Calculated properties

According to HSE06 on r²SCAN geometries, a Zn atom (bonded to 4 O; 3.12 Å from the defect) at an O vacancy holding two H (charge 0; as two H on metals; the missing O was bonded to 1 In, 1 Ga and 2 Zn; nearest metals Ga at 1.9 Å, Zn at 2.1 Å, Zn at 3.1 Å, In at 3.3 Å and In at 3.4 Å) in amorphous InGaZnO$_{4}$ generated with a cooling rate of 270 K/ps (remark: such values missed their lab check; a learned potential made the glass; includes a lasting rearrangement of the glass) has a ⁶⁷Zn C_Q of -28.2 MHz.
At the HSE06 on r²SCAN geometries level, a Zn atom (bonded to 4 O at 1.92 to 1.99 Å) in amorphous oxide of In and Zn in the atomic ratio 1:3 (quenched structure 1, no defects) (remark: such values missed their lab check; a learned potential made the glass) shows a ⁶⁷Zn C_Q of 19.8 MHz.
At the r2SCAN meta-GGA level, a Zn atom (bonded to 3 O; to 4 O without the defect; 1.73 Å from the defect) at an O vacancy (charge 0; the missing O was bonded to 4 Zn; nearest metals Zn at 1.6 Å, Zn at 1.7 Å, Zn at 1.7 Å, Zn at 1.9 Å and Zn at 3.7 Å) in amorphous oxide of Ga and Zn in the atomic ratio 1:5 (remark: such values missed their lab check; a learned potential made the glass) shows a ⁶⁷Zn C_Q of 18.1 MHz and an EFG asymmetry parameter η of 0.77.
According to r2SCAN meta-GGA, a Zn atom (bonded to 4 O at 1.93 to 2.05 Å) in a-InGaZnO (In:Ga:Zn = 1:1:4) (quenched structure 2, no defects) (remark: such values missed their lab check; a learned potential made the glass) has a ⁶⁷Zn C_Q of -17.4 MHz and an EFG asymmetry parameter η of 0.39.